Calculated properties

Th2Pt4BeSi3 (P-4m2, No. 115) | r2SCAN | unscreened plasma energy of free electrons 3.78 eV | least unscreened plasma energy over polarisations 2.55 eV | lowest plasmon 17.37 eV | sunlight absorbed by an opaque piece 46 % | daylight through a 10 nm film 33 % | width of hyperbolic range 0.00 eV